DFT results

compound & symmetry & theory & valence-band separation E_v1 − E_v2 [eV] \\
\hline
La2SF4 & R-3m & r²SCAN & 0.00 \\
HoRbSSe & R3m, no. 160 & r2SCAN+rVV10 & 0.00 \\
AsBr₆Cs₂K & Fm3̄m, no. 225 & r2SCAN+rVV10 & 0.34 \\
O₆TaTlW & Ima2, no. 46 & r²SCAN & 0.00 \\
Bi₂MoO₆ & I4̄2m, no. 121 & r²SCAN & 0.02 \\
Cd₂H₂O₆S & P2₁/c, no. 14 & r²SCAN & 0.00 \\
Ag₂DySe₄Tm & Cmm2, no. 35 & r²SCAN & 0.40 \\
Ge₂Na₂O₇Zr & P1̄, no. 2 & r²SCAN & 0.05 \\
BiGaO₃ & Pnma, no. 62 & r²SCAN & 0.00 \\
BaMgO₈Si₂Sr₂ & P3̄m1, no. 164 & r²SCAN & 0.13 \\
BaSrCl4 & R-3m & r2SCAN+rVV10 & 0.11 \\
GaInSe₄Zn & I4̄, no. 82 & r2SCAN+rVV10 & 0.00 \\
BClF₄Ra & Pmn2₁, no. 31 & r²SCAN & 0.00 \\
Ca₃O₁₂Si₃Y₂ & Ia3̄d, no. 230 & r²SCAN & 0.00 \\
ErPS4 & I41/acd & r²SCAN & 0.00 \\
Hf2ON2 & P1 & r²SCAN & 0.10 \\
AgF₁₂Rb₂Sc₃ & R3̄m, no. 166 & r²SCAN & 0.00 \\
F₆NaPbY & P4₂nm, no. 102 & r²SCAN & 0.00 \\
C10H12BrNO4 & P-1 & r2SCAN+rVV10 & 0.01 \\
RbLi(NO3)2 & C2/c & r²SCAN & 0.00 \\
BeCsH₄Li & P2₁/m, no. 11 & r²SCAN & 0.30 \\
AlFLiO₄P & P1̄, no. 2 & r²SCAN & 0.16 \\
C₃₈H₁₂F₁₀N₄ & P1̄, no. 2 & r2SCAN+rVV10 & 0.30 \\
Cl₃FrPb & P4/mbm, no. 127 & r2SCAN+rVV10 & 1.36 \\